Calculated properties

formula; space group; theory; result
Ga₂La₄O₉ cuspidine; -; r2SCAN; "rms displacement along one axis at 298 K (La) 0.074 Å; rms displacement along one axis at 298 K (Ga) 0.071 Å; rms displacement along one axis at 298 K (O) 0.097 Å"
NaK₂BP₂; C2/m, no. 12; r2SCAN+rVV10; "rms displacement along one axis at 298 K (K) 0.168 Å; rms displacement along one axis at 298 K (Na) 0.164 Å; rms displacement along one axis at 298 K (B) 0.133 Å; rms displacement along one axis at 298 K (P) 0.152 Å"
Cu3Au-type SnNi₃; -; r2SCAN; "rms displacement along one axis at 298 K (Ni) 0.074 Å; rms displacement along one axis at 298 K (Sn) 0.064 Å"
C₆H₆N₄S₂; P2₁/c, no. 14; r2SCAN+rVV10; "rms displacement along one axis at 298 K (C) 0.142 Å; rms displacement along one axis at 298 K (H) 0.234 Å; rms displacement along one axis at 298 K (N) 0.159 Å; rms displacement along one axis at 298 K (S) 0.166 Å"
Lu2MnSe4; Fd-3m; r2SCAN+rVV10; "rms displacement along one axis at 298 K (Lu) 0.102 Å; rms displacement along one axis at 298 K (Mn) 0.107 Å; rms displacement along one axis at 298 K (Se) 0.100 Å"
Mg₂BaSe₃; Immm, no. 71; r2SCAN+rVV10; "rms displacement along one axis at 298 K (Ba) 0.117 Å; rms displacement along one axis at 298 K (Mg) 0.107 Å; rms displacement along one axis at 298 K (Se) 0.103 Å"
LiMgVO4; Cmcm; r2SCAN; "rms displacement along one axis at 298 K (Li) 0.124 Å; rms displacement along one axis at 298 K (Mg) 0.077 Å; rms displacement along one axis at 298 K (V) 0.065 Å; rms displacement along one axis at 298 K (O) 0.084 Å"
cubic ferrous disulfide; -; r2SCAN; "rms displacement along one axis at 298 K (Fe) 0.050 Å; rms displacement along one axis at 298 K (S) 0.055 Å"
VLiRb₂O₄; Cmc2₁, no. 36; r2SCAN; "rms displacement along one axis at 298 K (Rb) 0.145 Å; rms displacement along one axis at 298 K (Li) 0.136 Å; rms displacement along one axis at 298 K (V) 0.111 Å; rms displacement along one axis at 298 K (O) 0.148 Å"
BaSi₂P₂; P4₂mc, no. 105; r2SCAN; "rms displacement along one axis at 298 K (Ba) 0.108 Å; rms displacement along one axis at 298 K (Si) 0.082 Å; rms displacement along one axis at 298 K (P) 0.088 Å"
BaBiO₅As; P1̄, no. 2; r2SCAN; "rms displacement along one axis at 298 K (Ba) 0.108 Å; rms displacement along one axis at 298 K (Bi) 0.098 Å; rms displacement along one axis at 298 K (As) 0.097 Å; rms displacement along one axis at 298 K (O) 0.123 Å"
Ag₂VO₆As; P1̄, no. 2; r2SCAN; "rms displacement along one axis at 298 K (Ag) 0.197 Å; rms displacement along one axis at 298 K (V) 0.095 Å; rms displacement along one axis at 298 K (As) 0.091 Å; rms displacement along one axis at 298 K (O) 0.120 Å"